First-principles data

Within r2SCAN + transition-state theory, vacant O site in amorphous InGaZnO₄ (168-atom sample no. 4) (remark: a learned potential made the glass; not checked against measurements) is found to have a log10 of the defect's diffusivity in cm²/s (at 100 °C, Fermi level at the conduction band minimum, with trapping at charge 0) of -20.6, a log10 of the defect's diffusivity in cm²/s (at 200 °C, Fermi level at the conduction band minimum, with trapping at charge 0) of -16.5, a log10 of the defect's diffusivity in cm²/s (at 300 °C, Fermi level at the conduction band minimum, with trapping at charge 0) of -13.8 and a log10 of the defect's diffusivity in cm²/s (at 400 °C, Fermi level at the conduction band minimum, with trapping at charge 0) of -12.0.